Calculated properties

ScAgO2 in P63/mmc | r²SCAN | vibrational free energy at 50 K 58 meV atom⁻¹ | vibrational free energy at 100 K 55 meV atom⁻¹ | vibrational free energy at 200 K 43 meV atom⁻¹ | vibrational free energy at 298 K 23 meV atom⁻¹ | vibrational free energy at 600 K -76 meV atom⁻¹ | vibrational free energy at 1000 K -265 meV atom⁻¹